| Formula | Symmetry | Case | Theory | Remark | Result |
|---|---|---|---|---|---|
| monoclinic HfO2 | P21/c | interstitial C, net spin 0 μB at charge +2 and 1 μB at charge +1 | HISS + one-dimensional multiphonon theory with HSE06 coupling | from an extrapolated curve; other routes probably dominate; depends on where the coupling is taken; such values missed their lab check badly, and real capture can be far faster | σ$_n$(T = 300 K) for direct multiphonon capture of an electron at a defect of charge +2 1.4e-16 cm² |
| β-Si$_3$N$_4$ | - | carbon at the silicon position neighboring interstitial hydrogen, M$_{tot}$ = 0 μ_B at q = -1, M$_{tot}$ = 1 μ_B at q = -2 | HSE06 + one-dimensional multiphonon theory | it has rearranged away from the named sites; one charge is never the lowest (negative U); one vibration describes it poorly; from an extrapolated curve; such values missed their lab check badly, and real capture can be far faster | σ$_n$(T = 300 K) for direct multiphonon capture of an electron at a defect of charge -1 1.3e-23 cm²; σ$_n$(T = 450 K) for direct multiphonon capture of an electron at a defect of charge -1 1.9e-21 cm²; nonradiative electron capture coefficient at 300 K, direct multiphonon emission, for a center initially in charge state -1 1.8e-16 cm³/s; thermal activation energy of σ$_n$ near 300 K, electron capture at q = -1 0.35 eV |
| 4H-SiC | - | interstitial molybdenum, M$_{tot}$ = 2 μ_B at q = +2, M$_{tot}$ = 1 μ_B at q = +1 | HSE06 + one-dimensional multiphonon theory | the spin is unsure; the carrier changes its orbital on the way; from an extrapolated curve; such values missed their lab check badly, and real capture can be far faster | direct non-radiative multiphonon capture cross-section for holes at 300 K, defect initially in charge state +1 5.3e-20 cm²; direct non-radiative multiphonon capture cross-section for holes at 150 K, defect initially in charge state +1 7.4e-21 cm²; direct non-radiative multiphonon capture cross-section for holes at 450 K, defect initially in charge state +1 1.7e-19 cm²; direct multiphonon rate coefficient for hole capture at T = 300 K into the defect with initial charge q = +1 4.8e-13 cm³/s; apparent activation energy E$_σ$ for hole capture at charge +1, from the cross-section near 300 K 0.07 eV |
| wurtzite GaN | P63mc | Ca on Ga's site next to a vacancy of N, net spin 1 μB at charge +1 and 0 μB at charge 0 | HISS + one-dimensional multiphonon theory with HSE06 coupling | other routes probably dominate; such values missed their lab check badly, and real capture can be far faster | σ$_n$(T = 300 K) for direct multiphonon capture of an electron at a defect of charge +1 1.5e-20 cm² |